[r²SCAN+rVV10 on rev-vdW-DF2 geometries] hydroxylated monoclinic HfO2(001), with 7.6 bridging OH per nm², ordered monolayer of the silanetriol C10H7F17O3Si (O-H* + R-Si(OH)3 → O-Si(OH)2R* + H2O, R = 1H,1H,2H,2H-perfluorodecyl), 3.79 molecules per nm², 1 per cell (remark: not checked against measurements; the silanes aren't cross-linked): average reaction energy per adsorbate (uncoated surface and gas as reference, negative = favourable) = -2.10 eV
[HSE06 on r²SCAN geometries] amorphous In-Ga-Zn oxide (In:Ga:Zn = 1:3:2), O atom (bonded to 1 Ga and 2 Zn; to 1 Ga and 3 Zn without the defect; 2.96 Å from the defect) at an O vacancy holding one H (charge +1; as H on metal; the missing O was bonded to 1 Ga and 3 Zn; nearest metals Zn at 1.9 Å, Zn at 1.9 Å, Ga at 2.4 Å, Zn at 3.0 Å and Ga at 3.4 Å) (remark: such values missed their lab check; a learned potential made the glass): ¹⁷O quadrupole coupling constant (C_Q) = 4.53 MHz
[r²SCAN+rVV10//rev-vdW-DF2] SiHCl3* → SiHCl2* + Cl* on Ru/Si-terminated CsCl-type RuSi(110) with 7.2 Cl/nm² preadsorbed, lateral cell area: 0.97 nm² (remark: the same calculation in rev-vdW-DF2 missed its lab check on clean surfaces' barriers; the surface itself rearranges; the layer rearranges into a higher form than its reference, and a lower one may exist; DFT didn't follow the whole path; it binds differently on the clean surface; the clean surface's value is doubtful): transition-state energy relative to that on the clean surface, both referenced to the gas phase = 1.12 eV
[rev-vdW-DF2] alpha-cristobalite SiO2 (101) surface carrying 4.9 × 10¹⁴ single silanols/cm², band of the Si-O stretch of OH bonded to Si (mixed with the motion of the slab's own bonds; the lower in wavenumber of 2 such; one mode per cell) at the reacting site before the step Hf-O-H* + SiMe3(NMe2) → Hf-O-SiMe3* + HNMe2 (earlier: HfCl4 binds at O-H and loses Cl as HCl, then H2O replaces the grafted group's Cl with OH, releasing HCl (three times)), A_cell = 1.6 nm² (remark: such values missed their lab check in r2SCAN+rVV10): harmonic wavenumber = 880 cm-1
[r²SCAN+rVV10 on rescaled rev-vdW-DF2 geometries] interstitial H in the Rh(100) subsurface, most favorable subsurface site in the 2.15–4.3 Å depth range for the most weakly adsorbed atom at a coverage of 15.5 H atoms per nm² (9 per supercell), the rest left on the surface (remark: the same calculation in rev-vdW-DF2 missed its lab check on pure metals): E_rel with respect to H_ads = 0.59 eV
[r2SCAN] polar orthorhombic (Pca21) Hf0.5Zr0.5O2 with Gd on 12.5% of the cation sites and F on 6.25% of the anion sites, stress-free, one quasi-random Hf14Zr14Gd4O60F4 cell: average low-frequency dielectric constant at constant strain = 22.9, long-axis (a) static dielectric constant, strain-clamped = 20.3, static relative permittivity εr along the b axis at constant strain = 23.7, κ along the polar axis c (static, fixed strain) = 24.8
[DD-r²SCAN] C-type yttrium sesquioxide, Ge–Ge defect pair (Ge_Y–Ge_Y), lowest-energy configuration for each charge state (remark: not checked against measurements): relaxation volume for q = -2, EF at the VBM = 8.6 Å^3, relaxation volume at charge -2, Fermi level at the bottom of the conduction band = -0.7 Å^3, biaxial strain coefficient of the defect formation energy ((001) plane, tensile positive), lowest value over all orientations, charge state -2, Fermi energy at the valence-band edge = -88 meV/%, max. slope of formation energy vs. (001) biaxial tensile strain across orientational variants of the defect, q = -2, EF = VBM = -81 meV/%, strain derivative of the defect formation energy for uniaxial stress along [110] (tensile strain positive), charge state -2, EF at the VBM, minimum over defect orientations = -94 meV/%, strain coefficient of the formation energy (tension positive) for uniaxial loading along [110] with free lateral relaxation, most positive over orientations, charge -2, Fermi level at EV = 26 meV/%
[rev-vdW-DF2] elementary step CH3CH2OH* → CH3CHOH* + H* on PF3-covered Mo(110) with 3.6 preadsorbed PF3 per nm², lateral cell area: 1.12 nm²: breaking C-H bond distance at the TS = 1.55 Å, ν‡ (magnitude of the imaginary frequency, fixed slab) = 986 cm-1, net Bader charge of the adsorbate at the transition state = -0.28 e, zero-point energy correction to the forward activation energy = -0.20 eV
[RPBE on rescaled r²SCAN geometries] titanium carbosilicide (P6_3/mmc), H at an interstitial site, other low-energy H position, neighbour shell 3 Ti/3 Si/1 C, 2.03 Å from the nearest ideal Si site (remark: not checked against measurements): ΔE without ZPE vs. the lowest-energy r2SCAN site (H next to 2 Ti and 3 Si) = 0.07 eV
[PBEsol ΔSCF on r²SCAN+rVV10 geometries] clean Ir(111) surface, N atom (in a molecule with no bond to the surface; bonded to H and 2 Si) of intact adsorbed SiMe3(NHSiMe3), areal coverage of 0.98 per square nanometer (remark: not checked against measurements; at best metastable, as a reacted form is lower): core-level N 1s binding-energy shift (relative to N bonded to H and 2 Si in gaseous SiMe3(NHSiMe3), after adding the adsorbate-free surface's work function) = -0.79 eV
[HSE06 on r²SCAN geometries] amorphous 1:4:1 indium-gallium-zinc oxide, O atom (bonded to 3 Ga; 3.06 Å from the defect) at interstitial H (charge -1; as a hydroxyl; nearest metals Ga at 2.4 Å, Ga at 2.4 Å, Ga at 2.5 Å, In at 2.6 Å and Ga at 2.8 Å) (remark: such values missed their lab check; a learned potential made the glass; metals trap two of the electrons, and in HSE06 such forms are almost never as stable as charge +1; includes a lasting rearrangement of the glass): ¹⁷O quadrupole coupling constant (C_Q) = 6.29 MHz
[PBEsol on HSE06 geometries] rock-salt magnesium monoxide, F–F defect pair (F_O–F_O), charge +1, spin 1/2, about D2h symmetry, nucleus: Mg with 4 O at 2.02 to 2.09 Å, with the most spin, mean of 2 alike (remark: this charge is never the stable one; the isotropic part lacks core polarization): ²⁵Mg isotropic hyperfine coupling constant = -61.6 MHz, b(²⁵Mg) = (A∥ − a)/2 = -1.48 MHz